With r2SCAN+rVV10, we obtain for LiMoIn26P26 [R3m] a calculated electronic band gap of 0.2 eV.

With hybrid DFT (HSE06), we obtain for K7In7Al2S16 [P1, triclinic] a calculated electronic band gap of 2.6 eV.

Calculations on Ce2Ho3Pa3O16 [Im-3m] with hybrid DFT (HSE06) (remark: 4f levels left out) yield a calculated electronic band gap of 3.6 eV.

With DFT (r2SCAN), we obtain for Pd2AlO6 [P2/m, monoclinic] a calculated electronic band gap of 0.0 eV.

With DD-r2SCANH with spin-orbit coupling, we obtain for NbO(AsO4) [P21/c, monoclinic] a calculated electronic band gap of 5.7 eV.

With DFT (r2SCAN), we obtain for W10Ge2C9 [P-6m2, hexagonal] a calculated electronic band gap of 0.0 eV.

Calculations on TlIn5Hf2(BO3)8 [R-3] with DFT (r2SCAN) yield a calculated electronic band gap of 3.1 eV.

With hybrid DFT (HSE06), we obtain for ordered CdTe0.5Se0.5 [P3m1, trigonal] a calculated electronic band gap of 1.1 eV.

Calculations on BaSnSeS [P21/c, monoclinic] with hybrid DFT (HSE06) yield a calculated electronic band gap of 2.1 eV.

With DFT (r2SCAN), we obtain for NaHf2NS2 [P-3m1, trigonal] a calculated electronic band gap of 0.0 eV.

With DFT (r2SCAN), we obtain for Mg3Hg2Be5F20 [I41/amd, tetragonal] a calculated electronic band gap of 4.5 eV.

Calculations on NaW3Si6 [P4/mmm, tetragonal] with r2SCAN+rVV10 yield a calculated electronic band gap of 0.0 eV.